CsVOBr3Cl (P1) by mBEEF => enthalpy of formation -1.6 eV atom⁻¹
In3Al3N2As4 (P3m1) by DFT (PBEsol) => enthalpy of formation -0.1 eV atom⁻¹